Relaxed structures from a DFT study of Pd on Mg's site in MgZn3Se4 (P-43m)

They can include metastable forms and reference structures, such as a clean host or a free molecule. Learned potentials proposed many of the starting structures, and made any amorphous part.

A periodic cell (Mg5PdSe24Zn18, atomic moments summing to 1.6 μB), relaxed in r2SCAN with forces of up to 0.18 eV/Å left:
48
Lattice="-5.7376 -5.7376 5.7376 -5.7376 5.7376 5.7376 -5.7376 0 -11.4751" pbc="T T T"
Zn -8.67 0.039 -8.536
Se -7.211 1.489 -7.185
Zn -8.642 -2.907 -5.753
Mg -5.75 0.004 -5.717
Zn -8.596 2.932 -5.744
Se -10.067 -4.344 -4.334
Se -12.903 -1.478 -4.302
Se -7.237 -1.492 -4.282
Se -10.007 1.526 -4.278
Zn -11.477 -2.913 -2.9
Zn -8.624 0.002 -2.891
Zn -2.854 -0.01 -2.851
Zn -11.479 2.931 -2.876
Zn -5.729 2.862 -2.86
Se -15.644 -1.411 -1.564
Se -7.22 -4.271 -1.492
Se -10.006 -1.494 -1.495
Se -4.298 -1.453 -1.481
Se -12.928 1.493 -1.491
Se -7.213 1.457 -1.475
Se -10.003 4.29 -1.452
Zn -8.605 -2.875 -0.003
Mg -11.463 0.004 -0.027
Mg -5.75 0 0.023
Zn -8.603 2.863 -0.004
Se -7.209 4.292 1.447
Se -9.991 -4.271 1.486
Se -12.914 -1.451 1.477
Se -7.203 -1.498 1.493
Se -9.995 1.459 1.467
Se -4.285 1.492 1.483
Se -1.56 -1.401 1.551
Zn -14.36 -0.01 2.847
Zn -5.729 -2.917 2.896
Zn -8.586 0.003 2.883
Zn -11.481 2.861 2.852
Zn -5.733 2.931 2.866
Se -7.148 -4.343 4.331
Se -9.976 -1.488 4.276
Se -4.305 -1.475 4.294
Se -7.202 1.526 4.272
Zn -8.572 -2.905 5.745
Mg -11.461 0.007 5.713
Mg -5.736 0.044 5.735
Zn -8.611 2.933 5.737
Pd -5.733 5.535 5.729
Se -9.995 1.489 7.181
Zn -8.535 0.034 8.527

A periodic cell (Mg5PdSe24Zn18, charge +2), relaxed in r2SCAN with forces of up to 0.19 eV/Å left:
48
Lattice="-5.7376 -5.7376 5.7376 -5.7376 5.7376 5.7376 -5.7376 0 -11.4751" pbc="T T T"
Se -7.24 1.51 -7.165
Zn -8.617 -2.919 -5.807
Mg -5.771 0.008 -5.687
Zn -8.582 2.937 -5.683
Se -10.107 -4.431 -4.394
Se -12.884 -1.495 -4.32
Se -7.273 -1.523 -4.293
Se -10.01 1.54 -4.276
Zn -11.517 -2.933 -2.895
Zn -2.903 -0.083 -2.882
Zn -8.615 -0.004 -2.886
Zn -11.425 2.967 -2.883
Zn -5.725 2.855 -2.84
Se -15.613 -1.294 -1.564
Se -7.236 -4.271 -1.51
Se -10.006 -1.534 -1.532
Se -4.334 -1.448 -1.47
Se -12.897 1.522 -1.537
Se -7.22 1.456 -1.471
Se -10.013 4.311 -1.438
Mg -11.433 0.01 -0.061
Zn -8.606 -2.876 -0.003
Zn -8.606 2.86 -0.005
Mg -5.78 0.006 0.057
Se -7.199 4.312 1.433
Se -9.978 -4.271 1.506
Se -7.206 -1.537 1.531
Se -12.881 -1.444 1.465
Se -9.989 1.458 1.466
Se -4.316 1.525 1.525
Se -1.589 -1.28 1.554
Zn -11.489 2.853 2.835
Zn -5.689 -2.928 2.89
Zn -14.311 -0.081 2.877
Zn -8.597 -0.003 2.882
Zn -5.79 2.963 2.872
Zn -3.008 0.098 3.008
Se -9.942 -1.52 4.289
Se -4.318 -1.488 4.309
Se -7.201 1.54 4.273
Se -7.106 -4.432 4.385
Mg -11.439 0.013 5.686
Mg -5.735 0.063 5.734
Zn -8.623 2.943 5.682
Pd -5.732 5.465 5.728
Zn -8.588 -2.921 5.79
Se -9.964 1.509 7.167
Zn -8.455 0.083 8.456

A periodic cell (Mg5PdSe24Zn18, charge +2, atomic moments summing to 1.5 μB), relaxed in r2SCAN with forces of up to 0.14 eV/Å left:
48
Lattice="-5.7376 -5.7376 5.7376 -5.7376 5.7376 5.7376 -5.7376 0 -11.4751" pbc="T T T"
Se -7.253 1.498 -7.172
Zn -8.581 -2.893 -5.791
Mg -5.776 -0.004 -5.709
Zn -8.597 2.919 -5.669
Se -10.011 -4.366 -4.27
Se -12.933 -1.496 -4.274
Se -7.251 -1.515 -4.274
Se -10.005 1.489 -4.285
Zn -2.941 -0.077 -2.939
Zn -8.604 -0.006 -2.875
Zn -14.266 0.069 -2.937
Zn -11.389 2.914 -2.881
Zn -5.735 2.852 -2.854
Zn -11.52 -2.897 -2.846
Se -7.199 -4.265 -1.475
Se -9.997 -1.516 -1.511
Se -4.313 -1.451 -1.473
Se -15.747 -1.345 -1.464
Se -12.898 1.507 -1.521
Se -7.217 1.459 -1.474
Se -10.01 4.296 -1.441
Zn -8.605 -2.882 -0.004
Mg -11.434 0.002 -0.038
Mg -5.777 -0.001 0.033
Zn -8.603 2.853 -0.007
Se -7.2 4.294 1.435
Se -10.011 -4.267 1.469
Se -7.214 -1.519 1.508
Se -12.898 -1.446 1.468
Se -1.467 -1.345 1.461
Se -9.989 1.462 1.465
Se -4.311 1.503 1.51
Zn -5.692 -2.9 2.841
Zn -11.474 2.85 2.844
Zn -14.27 -0.072 2.933
Zn -8.607 -0.005 2.867
Zn -2.944 0.069 2.932
Zn -5.813 2.912 2.867
Se -7.207 -4.367 4.27
Se -9.962 -1.51 4.266
Se -4.278 -1.501 4.27
Se -7.2 1.489 4.276
Pd -5.74 -5.714 5.739
Mg -11.434 -0.002 5.703
Mg -5.736 0.008 5.736
Zn -8.605 2.917 5.659
Zn -8.629 -2.887 5.782
Se -9.955 1.501 7.168

A periodic cell (Mg5PdSe24Zn18, charge +4), relaxed in r2SCAN with forces of up to 0.12 eV/Å left:
48
Lattice="-5.7376 -5.7376 5.7376 -5.7376 5.7376 5.7376 -5.7376 0 -11.4751" pbc="T T T"
Se -7.237 1.5 -7.172
Zn -8.555 -2.832 -5.818
Mg -5.765 -0.003 -5.693
Zn -8.592 2.876 -5.637
Se -10.047 -4.337 -4.319
Se -7.249 -1.511 -4.258
Se -9.999 1.461 -4.272
Se -12.966 -1.467 -4.24
Zn -2.931 -0.095 -2.928
Zn -5.74 2.845 -2.852
Zn -11.362 2.863 -2.857
Zn -11.549 -2.845 -2.823
Zn -8.587 -0.017 -2.845
Se -7.216 -4.278 -1.507
Se -9.979 -1.531 -1.502
Se -4.311 -1.449 -1.467
Se -12.913 1.506 -1.506
Se -7.219 1.471 -1.47
Se -10.02 4.295 -1.45
Se -15.802 -1.356 -1.398
Zn -8.601 -2.916 -0.005
Mg -11.428 -0.001 -0.043
Mg -5.784 0.001 0.039
Zn -8.605 2.857 -0.005
Se -1.416 -1.373 1.402
Se -7.192 4.295 1.446
Se -9.993 -4.274 1.496
Se -12.902 -1.452 1.457
Se -7.225 -1.532 1.498
Se -9.987 1.47 1.464
Se -4.299 1.505 1.505
Zn -5.66 -2.85 2.813
Zn -8.621 -0.018 2.839
Zn -11.47 2.844 2.843
Zn -14.277 -0.102 2.921
Zn -2.907 0.098 2.908
Zn -5.839 2.874 2.853
Se -9.962 -1.511 4.25
Se -4.247 -1.475 4.234
Se -7.165 -4.337 4.317
Se -7.209 1.465 4.263
Zn -8.617 2.88 5.623
Pd -5.744 -5.696 5.744
Mg -11.445 -0.005 5.687
Mg -5.737 -0.009 5.733
Zn -8.656 -2.832 5.813
Se -9.973 1.501 7.162
Zn -8.559 0.11 8.555

A periodic cell (Mg5PdSe24Zn18, charge -2), relaxed in r2SCAN with forces of up to 0.16 eV/Å left:
48
Lattice="-5.7376 -5.7376 5.7376 -5.7376 5.7376 5.7376 -5.7376 0 -11.4751" pbc="T T T"
Se -7.192 1.448 -7.237
Se -10.025 4.278 -7.183
Mg -5.73 0.007 -5.768
Zn -8.631 2.87 -5.817
Zn -8.647 -2.907 -5.697
Se -10.015 -4.282 -4.281
Se -7.187 -1.448 -4.269
Se -10.007 1.476 -4.267
Zn -11.433 -2.907 -2.918
Zn -8.611 0.006 -2.881
Zn -11.549 2.894 -2.903
Zn -5.737 -2.845 -2.847
Zn -14.376 -0.068 -2.832
Zn -2.834 0.052 -2.84
Se -4.247 -1.471 -1.464
Se -10.013 -1.439 -1.461
Se -12.959 1.459 -1.458
Se -7.194 1.48 -1.478
Se -10.002 4.261 -1.481
Se -7.198 -4.252 -1.448
Zn -8.602 -2.832 -0.004
Mg -11.502 0.009 0.009
Mg -5.711 0.009 -0.012
Zn -8.603 2.885 -0.003
Se -10.011 -4.251 1.441
Se -12.966 -1.47 1.463
Se -7.197 -1.44 1.458
Se -10.015 1.481 1.472
Se -4.247 1.455 1.451
Se -7.21 4.262 1.478
Zn -11.472 -2.844 2.841
Zn -2.83 -0.076 2.822
Zn -14.382 0.051 2.837
Zn -5.778 -2.909 2.916
Zn -8.6 0.006 2.874
Zn -5.661 2.888 2.89
Se -7.197 -4.284 4.278
Se -4.276 -1.478 4.278
Se -10.025 -1.446 4.264
Se -7.204 1.477 4.261
Pd -5.725 -5.713 5.724
Zn -8.563 -2.904 5.69
Mg -5.737 -0.002 5.735
Mg -11.482 0.007 5.764
Zn -8.579 2.869 5.811
Se -7.196 -1.477 7.192
Se -10.021 1.45 7.233
Se -7.179 4.284 7.164

A periodic cell (Mg5PdSe24Zn18, charge -1, atomic moments summing to 0.8 μB), relaxed in r2SCAN with forces of up to 0.15 eV/Å left:
48
Lattice="-5.7376 -5.7376 5.7376 -5.7376 5.7376 5.7376 -5.7376 0 -11.4751" pbc="T T T"
Se -7.239 1.479 -7.209
Mg -5.774 -0.001 -5.762
Zn -8.628 2.94 -5.779
Zn -8.638 -2.946 -5.713
Se -7.221 -1.482 -4.277
Se -10.01 1.514 -4.286
Se -9.963 -4.348 -4.217
Zn -11.448 -2.935 -2.899
Zn -5.745 -2.87 -2.865
Zn -14.287 -0.035 -2.916
Zn -8.622 0.008 -2.897
Zn -2.908 -0.005 -2.918
Zn -11.505 2.939 -2.906
Se -10.008 -1.465 -1.486
Se -4.289 -1.459 -1.48
Se -12.925 1.48 -1.497
Se -7.207 1.463 -1.481
Se -10.002 4.269 -1.451
Se -7.176 -4.259 -1.429
Zn -8.606 -2.847 -0.002
Mg -11.475 0.011 -0.016
Mg -5.738 0.007 0.013
Zn -8.605 2.86 -0.004
Se -10.037 -4.26 1.424
Se -7.209 4.269 1.447
Se -12.925 -1.458 1.475
Se -7.202 -1.47 1.485
Se -1.493 -1.372 1.491
Se -10.001 1.463 1.477
Se -4.285 1.478 1.487
Zn -11.465 -2.867 2.86
Zn -5.759 -2.943 2.895
Zn -14.305 -0.003 2.913
Zn -8.586 0.008 2.893
Zn -2.918 -0.034 2.904
Zn -5.704 2.936 2.897
Se -7.253 -4.349 4.215
Se -9.993 -1.477 4.272
Se -4.305 -1.515 4.306
Se -7.2 1.515 4.281
Pd -5.732 -5.706 5.728
Zn -8.575 -2.941 5.705
Mg -5.736 0.017 5.734
Mg -11.438 0.003 5.759
Zn -8.579 2.946 5.771
Se -7.165 -1.515 7.161
Se -9.966 1.481 7.201
Se -9.969 -1.384 9.968

A periodic cell (Mg5PdSe24Zn18, charge +1, atomic moments summing to 0.8 μB), relaxed in r2SCAN with forces of up to 0.21 eV/Å left:
48
Lattice="-5.7376 -5.7376 5.7376 -5.7376 5.7376 5.7376 -5.7376 0 -11.4751" pbc="T T T"
Se -7.252 1.522 -7.161
Zn -8.632 -2.946 -5.775
Mg -5.781 0.005 -5.706
Zn -8.607 2.975 -5.701
Se -10.078 -4.444 -4.351
Se -12.882 -1.511 -4.324
Se -7.267 -1.519 -4.292
Se -10.016 1.545 -4.282
Zn -11.489 -2.949 -2.901
Zn -8.624 0 -2.894
Zn -2.897 -0.037 -2.892
Zn -11.437 2.976 -2.88
Zn -5.722 2.856 -2.848
Se -15.617 -1.303 -1.591
Se -7.21 -4.27 -1.485
Se -10.007 -1.522 -1.523
Se -4.32 -1.44 -1.486
Se -12.894 1.516 -1.528
Se -7.221 1.454 -1.476
Se -10.002 4.31 -1.435
Zn -8.605 -2.877 -0.003
Mg -11.439 0.004 -0.047
Mg -5.773 0 0.042
Zn -8.605 2.861 -0.004
Se -7.208 4.31 1.429
Se -10.003 -4.27 1.478
Se -7.203 -1.525 1.521
Se -12.889 -1.44 1.48
Se -9.987 1.456 1.47
Se -4.319 1.516 1.519
Se -1.589 -1.292 1.581
Zn -11.487 2.855 2.842
Zn -5.718 -2.949 2.895
Zn -14.313 -0.039 2.882
Zn -8.585 0.001 2.889
Zn -5.775 2.973 2.871
Zn -3.013 0.09 3.014
Se -7.136 -4.443 4.345
Se -9.946 -1.514 4.287
Se -4.324 -1.508 4.314
Se -7.195 1.546 4.279
Mg -11.43 0.009 5.703
Mg -5.736 0.054 5.735
Zn -8.6 2.978 5.699
Pd -5.735 5.42 5.73
Zn -8.58 -2.944 5.763
Se -9.954 1.52 7.16
Zn -8.454 0.08 8.453

A periodic cell (Mg5PdSe24Zn18, charge +1, atomic moments summing to 2.3 μB), relaxed in r2SCAN with forces of up to 0.14 eV/Å left:
48
Lattice="-5.7376 -5.7376 5.7376 -5.7376 5.7376 5.7376 -5.7376 0 -11.4751" pbc="T T T"
Zn -8.609 0.037 -8.599
Se -7.218 1.489 -7.192
Zn -8.595 -2.862 -5.774
Mg -5.747 0.003 -5.719
Zn -8.608 2.877 -5.696
Se -10.025 -4.283 -4.292
Se -7.223 -1.488 -4.27
Se -10.007 1.465 -4.269
Zn -11.501 -2.862 -2.859
Zn -8.6 -0.007 -2.867
Zn -2.882 -0.033 -2.88
Zn -11.424 2.881 -2.868
Zn -5.737 2.858 -2.863
Se -7.215 -4.269 -1.489
Se -9.998 -1.489 -1.485
Se -4.286 -1.459 -1.471
Se -12.93 1.491 -1.493
Se -7.207 1.463 -1.47
Se -10.003 4.287 -1.46
Zn -8.605 -2.878 -0.004
Mg -11.46 0.002 -0.022
Mg -5.75 0.003 0.017
Zn -8.604 2.858 -0.005
Se -9.995 -4.268 1.481
Se -12.924 -1.463 1.462
Se -7.211 -1.49 1.479
Se -1.455 -1.447 1.45
Se -10.001 1.464 1.462
Se -4.28 1.489 1.49
Se -7.204 4.284 1.453
Zn -5.709 -2.862 2.852
Zn -14.323 -0.035 2.87
Zn -8.61 -0.008 2.859
Zn -11.473 2.857 2.855
Zn -5.786 2.879 2.865
Se -7.183 -4.282 4.286
Se -9.987 -1.488 4.264
Se -4.256 -1.465 4.251
Se -7.205 1.463 4.265
Pd -5.74 -5.732 5.739
Mg -11.463 0.003 5.713
Mg -5.736 -0.002 5.735
Zn -8.606 2.877 5.687
Zn -8.617 -2.865 5.767
Se -7.216 -1.466 7.216
Se -9.992 1.488 7.188
Zn -8.595 0.039 8.59
Se -10.023 -1.438 10.022

A periodic cell (Mg5PdSe24Zn18, charge +3, atomic moments summing to 0.7 μB), relaxed in r2SCAN with forces of up to 0.14 eV/Å left:
48
Lattice="-5.7376 -5.7376 5.7376 -5.7376 5.7376 5.7376 -5.7376 0 -11.4751" pbc="T T T"
Se -7.238 1.494 -7.176
Zn -8.564 -2.853 -5.818
Mg -5.761 0.001 -5.697
Zn -8.58 2.889 -5.653
Se -10.051 -4.355 -4.353
Se -12.929 -1.483 -4.266
Se -7.251 -1.507 -4.271
Se -10.006 1.49 -4.28
Zn -11.527 -2.894 -2.853
Zn -2.921 -0.09 -2.91
Zn -8.601 -0.005 -2.864
Zn -14.259 0.08 -2.946
Zn -11.385 2.907 -2.881
Zn -5.734 2.852 -2.848
Se -7.228 -4.272 -1.506
Se -9.993 -1.527 -1.516
Se -4.318 -1.452 -1.466
Se -15.722 -1.35 -1.456
Se -12.905 1.515 -1.527
Se -7.216 1.464 -1.469
Se -10.015 4.299 -1.453
Mg -11.432 0.007 -0.053
Zn -8.605 -2.889 -0.004
Mg -5.781 0.003 0.047
Zn -8.604 2.858 -0.006
Se -7.193 4.299 1.448
Se -9.985 -4.271 1.498
Se -7.216 -1.531 1.515
Se -12.893 -1.449 1.458
Se -1.492 -1.342 1.451
Se -9.99 1.465 1.462
Se -4.304 1.511 1.516
Zn -5.681 -2.896 2.847
Zn -11.476 2.849 2.841
Zn -14.289 -0.092 2.902
Zn -8.611 -0.006 2.857
Zn -2.947 0.082 2.94
Zn -5.821 2.897 2.866
Se -9.963 -1.502 4.266
Se -4.282 -1.487 4.262
Se -7.202 1.487 4.274
Se -7.169 -4.354 4.352
Zn -8.623 2.891 5.643
Mg -11.45 0.005 5.693
Mg -5.736 0.011 5.736
Pd -5.739 5.698 5.734
Zn -8.644 -2.85 5.809
Se -9.968 1.496 7.173

A periodic cell (Mg5PdSe24Zn18, charge -1, atomic moments summing to 0.8 μB), relaxed in r2SCAN with forces of up to 0.14 eV/Å left:
48
Lattice="-5.7376 -5.7376 5.7376 -5.7376 5.7376 5.7376 -5.7376 0 -11.4751" pbc="T T T"
Se -7.285 1.492 -7.186
Mg -5.812 0.009 -5.753
Zn -8.68 2.966 -5.766
Zn -8.679 -2.937 -5.693
Se -7.26 -1.464 -4.262
Se -10.052 1.526 -4.274
Se -9.973 -4.332 -4.167
Zn -11.495 -2.933 -2.875
Zn -5.777 -2.843 -2.852
Zn -8.665 0.028 -2.885
Zn -2.949 -0.018 -2.927
Zn -5.764 2.882 -2.858
Zn -11.554 2.954 -2.894
Se -10.045 -1.455 -1.472
Se -4.311 -1.453 -1.461
Se -12.964 1.495 -1.477
Se -7.241 1.47 -1.467
Se -7.199 -4.241 -1.407
Se -10.035 4.276 -1.439
Zn -8.645 -2.837 0.017
Mg -11.51 0.022 0
Mg -5.769 0.017 0.023
Zn -8.631 2.868 0.008
Se -10.08 -4.251 1.438
Se -12.958 -1.451 1.488
Se -7.243 -1.45 1.495
Se -1.5 -1.346 1.478
Se -10.04 1.481 1.489
Se -4.316 1.484 1.501
Se -7.231 4.266 1.464
Zn -5.796 -2.919 2.904
Zn -14.316 -0.005 2.946
Zn -8.629 0.028 2.906
Zn -2.937 -0.032 2.903
Zn -5.721 2.936 2.924
Se -7.313 -4.328 4.193
Se -10.026 -1.465 4.288
Se -4.331 -1.506 4.313
Se -7.227 1.513 4.296
Pd -5.772 -5.545 5.747
Zn -8.611 -2.942 5.72
Mg -11.468 0.013 5.778
Mg -5.77 0.014 5.753
Zn -8.595 2.947 5.792
Se -7.212 -1.511 7.185
Se -10.002 1.497 7.22
Zn -8.601 -0.025 8.591
Se -10.039 -1.348 10.01

A periodic cell (Mg5PdSe24Zn18, charge -1, atomic moments summing to 0.8 μB), relaxed in r2SCAN:
48
Lattice="-5.7376 -5.7376 5.7376 -5.7376 5.7376 5.7376 -5.7376 0 -11.4751" pbc="T T T"
Pd -5.742 0.03 -11.07
Se -7.185 1.48 -7.241
Se -10.077 4.343 -7.053
Zn -8.56 -2.763 -5.766
Zn -8.614 2.887 -5.796
Mg -5.704 0.061 -5.743
Se -9.91 -4.128 -4.292
Se -7.175 -1.38 -4.256
Se -10.003 1.502 -4.263
Se -12.987 -1.42 -4.222
Zn -11.456 -2.841 -2.911
Zn -11.521 2.921 -2.926
Zn -5.766 -2.823 -2.839
Zn -14.42 -0.017 -2.758
Zn -8.621 0.042 -2.845
Zn -2.837 0.074 -2.744
Se -12.942 1.508 -1.463
Se -10.018 4.307 -1.497
Se -7.225 -4.237 -1.44
Se -10.017 -1.427 -1.439
Se -4.31 -1.435 -1.424
Se -7.223 1.508 -1.429
Zn -8.622 -2.829 0.035
Mg -11.505 0.037 0.017
Zn -8.636 2.924 0.019
Mg -5.76 0.038 0.064
Se -1.599 -1.532 1.443
Se -10.001 -4.237 1.517
Se -12.957 -1.458 1.473
Se -7.224 -1.448 1.521
Se -10.038 1.511 1.489
Se -4.311 1.532 1.521
Se -7.257 4.299 1.54
Zn -2.887 0.003 2.836
Zn -14.365 0.061 2.826
Zn -11.493 -2.831 2.892
Zn -8.639 0.028 2.893
Zn -5.819 -2.894 2.996
Zn -5.731 2.962 2.98
Se -10.05 -1.421 4.307
Se -4.308 -1.414 4.291
Se -7.256 1.498 4.298
Se -7.191 -4.286 4.443
Zn -8.62 -2.848 5.759
Mg -11.536 0.011 5.792
Mg -5.779 0.036 5.777
Zn -8.731 2.81 5.776
Se -10.098 1.447 7.296

A periodic cell (Mg5PdSe24Zn18, charge -2), relaxed in r2SCAN with forces of up to 0.17 eV/Å left:
48
Lattice="-5.7376 -5.7376 5.7376 -5.7376 5.7376 5.7376 -5.7376 0 -11.4751" pbc="T T T"
Se -7.14 1.379 -7.254
Mg -5.683 -0.038 -5.775
Zn -8.557 2.737 -5.761
Zn -8.607 -2.833 -5.677
Se -9.969 -4.28 -4.305
Se -10.007 1.399 -4.262
Se -7.157 -1.434 -4.239
Zn -11.489 -2.903 -3.011
Zn -11.515 2.909 -2.981
Zn -8.615 -0.022 -2.845
Zn -2.801 0.028 -2.847
Zn -15.059 0.469 -2.147
Se -10.021 -1.501 -1.485
Se -4.214 -1.509 -1.499
Se -12.944 1.545 -1.457
Se -7.186 1.455 -1.476
Se -9.967 4.233 -1.512
Pd -16.829 0.066 -0.382
Mg -11.517 -0.018 -0.057
Mg -5.692 -0.041 -0.058
Zn -8.606 -2.881 -0.029
Zn -8.595 2.858 -0.011
Se -9.99 -4.286 1.446
Se -12.938 -1.507 1.438
Se -7.236 -1.43 1.409
Se -10.032 1.445 1.433
Se -4.219 1.384 1.392
Se -7.187 4.229 1.468
Zn -11.461 -2.874 2.847
Zn -2.778 -0.107 2.772
Zn -14.345 0.022 2.807
Zn -5.721 2.728 2.811
Zn -5.804 -2.834 2.853
Zn -8.643 -0.024 2.861
Zn -11.459 2.855 2.872
Se -7.164 -4.268 4.238
Se -4.243 -1.468 4.237
Se -4.198 3.946 4.187
Se -10.009 -1.495 4.267
Se -12.907 1.439 4.28
Se -7.223 1.396 4.259
Zn -8.474 -2.887 5.739
Mg -5.764 -0.104 5.756
Mg -11.429 -0.019 5.779
Zn -8.496 2.893 5.787
Se -7.045 4.364 7.041
Se -7.252 -1.453 7.248
Se -10.022 1.53 7.212

A periodic cell (Mg5PdSe24Zn18, charge -2), relaxed in r2SCAN with forces of up to 0.10 eV/Å left:
48
Lattice="-5.7376 -5.7376 5.7376 -5.7376 5.7376 5.7376 -5.7376 0 -11.4751" pbc="T T T"
Se -7.244 1.457 -7.21
Zn -8.628 -2.885 -5.778
Mg -5.746 -0.016 -5.807
Zn -8.696 2.901 -5.826
Se -9.92 -4.333 -4.352
Se -7.173 -1.491 -4.307
Se -10.005 1.425 -4.3
Zn -11.537 -3.059 -3.071
Zn -8.626 -0.07 -2.915
Zn -2.846 -0.019 -2.916
Zn -11.521 2.813 -2.909
Zn -5.715 2.841 -2.903
Se -10.044 -1.547 -1.558
Se -4.252 -1.5 -1.506
Se -12.95 1.415 -1.48
Se -7.212 1.421 -1.525
Se -10.008 4.226 -1.513
Zn -8.621 -2.882 -0.073
Mg -11.477 -0.071 -0.054
Mg -5.72 -0.014 -0.044
Zn -8.599 2.83 -0.043
Pd -0.825 0.796 0.76
Se -10.011 -4.298 1.401
Se -12.938 -1.52 1.441
Se -7.209 -1.489 1.39
Se -10.005 1.412 1.426
Se -7.207 4.212 1.423
Se -4.306 1.455 1.451
Zn -2.752 -0.021 2.712
Zn -5.732 -2.893 2.837
Zn -8.611 -0.08 2.848
Zn -14.344 -0.013 2.816
Zn -11.459 2.836 2.835
Zn -5.673 2.897 2.91
Se -7.162 -4.33 4.128
Se -4.247 -1.466 4.201
Se -12.911 1.432 4.249
Se -7.209 1.419 4.211
Se -9.967 -1.56 4.267
Se -4.394 4.336 4.353
Mg -11.447 -0.067 5.705
Mg -5.738 -0.043 5.694
Zn -8.582 2.812 5.721
Zn -8.423 -3.062 5.77
Se -7.176 4.159 7.137
Se -7.23 -1.439 7.2
Se -10.016 1.423 7.169
Zn -8.702 -0.086 8.663

A periodic cell (Mg11PdSe48Zn36, atomic moments summing to 1.6 μB), relaxed in r2SCAN:
96
Lattice="5.7376 11.4751 5.7376 5.7376 5.7376 -11.4751 -5.7376 11.4751 -5.7376" pbc="T T T"
Zn -0.019 14.422 -14.353
Se 1.467 15.779 -12.939
Se 4.276 24.482 -12.934
Zn 2.89 8.59 -11.466
Mg 0.028 11.504 -11.509
Zn 2.874 14.376 -11.473
Mg -0.002 17.249 -11.472
Zn 2.869 20.111 -11.476
Se 4.265 10.025 -10.008
Se 1.472 12.973 -10.013
Se -1.466 15.776 -10.006
Se 4.269 15.777 -10.004
Se 1.468 18.717 -10.004
Se 7.223 18.7 -9.987
Se 4.273 21.515 -10.01
Zn -2.798 11.538 -8.673
Zn 5.725 8.59 -8.637
Zn -0.006 8.652 -8.603
Zn 2.866 11.495 -8.611
Zn 8.613 11.52 -8.597
Zn 0.018 14.389 -8.61
Zn 5.734 14.369 -8.608
Zn 2.871 17.247 -8.605
Zn 8.631 17.228 -8.574
Zn 5.742 20.112 -8.607
Zn 2.872 22.985 -8.606
Zn 2.8 5.803 -8.536
Se 4.256 7.246 -7.185
Se 1.468 10.039 -7.202
Se 7.204 10.011 -7.236
Se -1.448 12.984 -7.218
Se 4.268 12.967 -7.209
Se 1.475 15.782 -7.203
Se 7.197 15.773 -7.203
Se 4.27 18.717 -7.21
Se 1.467 21.515 -7.212
Se 7.239 21.486 -7.212
Se 4.271 24.462 -7.213
Se 10.077 18.626 -7.122
Zn -2.871 8.677 -5.753
Mg 5.746 11.491 -5.752
Zn 2.868 2.912 -5.741
Mg -0.031 5.762 -5.705
Zn 2.863 8.651 -5.718
Mg 0.003 11.511 -5.737
Zn -2.899 14.329 -5.747
Zn 2.871 14.375 -5.74
Zn 8.608 14.409 -5.719
Mg -0.015 17.228 -5.727
Mg 5.73 17.245 -5.736
Zn 2.862 20.113 -5.746
Se 1.462 7.236 -4.263
Se -1.461 10.039 -4.268
Se 4.271 10.045 -4.261
Se -4.346 12.893 -4.347
Se 1.47 12.979 -4.267
Se 7.204 12.974 -4.273
Se -1.499 15.749 -4.268
Se 4.262 15.778 -4.268
Se 1.464 18.712 -4.269
Se 7.186 18.716 -4.26
Se 4.302 21.508 -4.314
Se 9.919 15.842 -4.194
Zn -2.879 5.782 -2.878
Zn 2.862 5.756 -2.869
Zn 0.005 8.64 -2.859
Zn 5.732 8.636 -2.864
Zn -2.896 11.495 -2.896
Zn 2.87 11.511 -2.864
Zn -0.001 14.374 -2.866
Zn 5.727 14.375 -2.873
Zn 2.868 17.248 -2.863
Zn 0.02 20.147 -2.861
Zn 0.003 2.845 -2.836
Se 1.554 21.571 -1.551
Se 1.465 4.285 -1.47
Se -1.469 7.237 -1.469
Se 4.264 7.229 -1.466
Se 1.474 10.041 -1.465
Se -1.487 12.966 -1.486
Se 4.264 12.98 -1.464
Se 1.466 15.778 -1.462
Se 4.266 18.718 -1.464
Se 7.162 15.769 -1.436
Mg -0.002 5.757 -0.001
Zn 2.871 8.635 0.003
Mg -0.001 11.51 0
Mg 5.738 11.506 -0.004
Zn 2.868 14.374 0.008
Mg 0.001 17.262 0.002
Pd 0.002 22.771 -0.001
Se 1.466 7.234 1.466
Se 4.273 10.039 1.468
Se 7.213 12.976 1.455
Se 4.263 15.745 1.508
Se 1.461 18.749 1.462
